Computed values

formula & symmetry & system & theory & result \\
\hline
Cd2Fe3Si & No. 166 & +2.4% biaxial strain in the (0001) plane, other dimensions held & HSE06 & electronic DOS in a window of about ±0.2 eV centered on the Fermi energy 0.263 states/eV per atom; spin polarisation near the Fermi level -40.04 %; largest local spin magnetic moment μ_spin 3.037 Bohr magnetons; mean in-plane stress σ∥ (positive = tensile) 5.312 GPa \\
ScZn2Al & No. 123 & - & PBEsol & elastic stiffness constant C13 67.32 GPa; elastic stiffness constant C33 125.5 GPa; elastic stiffness constant C44 70.32 GPa; directionally averaged bare plasma frequency 6.110 eV; Drude plasma frequency for light polarized in the basal plane 5.872 eV; Drude plasma energy ħω_p along the c axis 6.559 eV \\